formula  system  method  remark  result
gaseous Mg(OAc)⁻  singlet, anion of: (acetato)magnesium  ωB97X-D3(BJ)  -  zero-point energy correction 1.370 eV; lowest harmonic frequency 47 1/cm; largest harmonic wavenumber 3166 1/cm
otherwise H-covered Si(001)-2×1  reaction SiCl4(g) → SiCl3* + Cl* (dissociative adsorption) at the two atoms of one dimer (bare Ge and bare Ge), 2.36 nm² cell  transition-state theory on HSE06-D3(BJ)//r2SCAN+rVV10  r2SCAN+rVV10 missed its lab check on barriers  log10 of the rate coefficient in s⁻¹ for crossing the barrier out of the adsorbed state at 800 °C 9.5; log10 of the rate coefficient in s⁻¹ for crossing the barrier out of the adsorbed state at 1000 °C 9.9
aqueous cleavage of the B-N bond of B(NH2)(OH)-NHB(NH2)2 (a cluster model of boron nitride) by OH⁻  3 additional explicit H₂O, etchant at 1 mol L⁻¹, associative reaction path  r2SCAN-D4/SMD//B3LYP-D4  this method missed its lab check; the change with temperature is unreliable  log10(k_Eyring/s⁻¹) per bond at 80 °C with 1 mol/L etchant -0.5
amorphous InGaZnO4 of low density (5.24 g/cm³)  nearest metal to an H on metal at an O vacancy holding one H (charge -1; with two electrons trapped on metals)  HSE06 on r2SCAN geometries  such values missed their lab check; a learned potential made the glass; some sites may ionize in a larger cell; most sites are probably less stable than at charge +1  zinc-67 quadrupolar coupling magnitude C_Q averaged across 8 sites where the atom is zinc 29.1 MHz; minimum magnitude of the ⁶⁷Zn quadrupolar coupling constant C_Q over 8 sites where that atom is Zn 16.6 MHz; upper end of the range of ⁶⁷Zn C_Q magnitudes across 8 sites occupied by zinc 52.8 MHz; standard deviation (1σ) of the magnitude of the ⁶⁷Zn quadrupolar coupling constant C_Q over 8 Zn sites 12.9 MHz